Simulation summary

| compound | symmetry | case | theory | net magnetic moment [μB/atom] |
|---|---|---|---|---|
| CrAsSiO | Pmmn | spins parallel | DFT-LDA | 0.94 |